Simulation summary

rev-vdW-DF2 gives the bond-breaking step CH₃CH₂OH* → CH₃CH₂O* + hydrogen adatom on molybdenum (110) with a preadsorbed CH₂CHCHCH₂ density of 1.8 nm⁻² (in-plane cell area 1.12 nm²) (remark: the layer has a lower arrangement that the search missed) a r(O···H) of the scissile bond in the transition structure of 1.18 angstrom, an abs(ν_imag) at the TS, rigid slab of 1094 cm-1, a net charge on the adsorbate at the saddle point (Bader partitioning) of -0.38 e and a ZPE difference between transition state and initial state of -0.18 eV.